DFT results

germanium (Ge), complex formed by a P substitutional and a H interstitial, at the measured lattice, charge 0, atom: P with 3 Ge at 2.38 Å, part of the defect
functional: r2SCAN
QTAIM atomic charge of P in the ground state: -0.56 e

gallium nitride (GaN), complex formed by P at the N position and a H interstitial, charge -1, atom: P with 4 Ga at 2.20 to 2.25 Å, part of the defect
functional: r2SCAN
QTAIM atomic charge of P in the ground state: -1.04 e

beta-silicon nitride [P63/m, no. 176], complex formed by C at the N position and P at the Si position, charge 0, on the N site with 3 Si at 1.73 to 1.74 Å, atom: P with 1 C at 1.66 Å and 3 N at 1.69 Å, part of the defect
functional: r2SCAN
QTAIM atomic charge of P in the ground state: 3.27 e

bare InP(110), surface P atom (bonded to 3 In, and to Cl of the adsorbate; 0.4 Å below the adsorbate-free surface's top heavy atom) beside reacted Cl2 (split into Cl (on In) and Cl (on P)), coverage 0.68 per nm²
functional: r2SCAN on r2SCAN+rVV10 geometries
remark: other products may be lower
atoms-in-molecules (AIM) charge on P in the ground state: -0.11 e
final-state partial charge on P from Bader analysis, including the charge of the core hole: -0.32 e

gallium phosphide (GaP), P self-interstitial, charge +1, atom: P with 2 P at 2.19 Å and 1 Ga at 2.22 Å, part of the defect
functional: r2SCAN
QTAIM atomic charge of P in the ground state: -0.29 e
defect-induced change in the Bader charge on phosphorus: 0.51 e

α-quartz SiO2 [P3221], P on Si's site next to interstitial H, charge 0, atom: P with 1 H at 1.40 Å and 4 O at 1.59 to 1.67 Å, part of the defect
functional: r2SCAN
QTAIM atomic charge of P in the ground state: 3.58 e

bare NiSi (010) substrate (Pnma axes, b < a, c), P atom (in Cl2P; bonded to 2 Cl, and to 2 Si of the surface) of reacted PCl3 (split into Cl2P (on Ni and Si) and Cl (on Si)), adsorption density 0.89 nm⁻²
functional: r2SCAN on r2SCAN+rVV10 geometries
remark: the thin slab distorts; the surface is metastable, as it has a lower form; other products may be lower
atoms-in-molecules (AIM) charge on P in the ground state: 0.27 e
final-state partial charge on P from Bader analysis, including the charge of the core hole: -0.22 e
increase in the adsorbate's Bader electron population with the core hole (an overestimate of the charge transfer): 1.04

ruthenium (Ru) [P63/mmc, no. 194], P substituting for Ru at the (10-12) coherent twin boundary
functional: r2SCAN
Q_Bader of P on the tighter site of the fault plane: -0.33 e
distance from P to its nearest atom, on the tighter site in the fault plane: 2.466 Å
Bader charge of P far from the fault: -0.38 e
dNN(P) far from the fault: 2.6 Å
ΔV_rel at a site remote from the fault plane: -1.3 Å3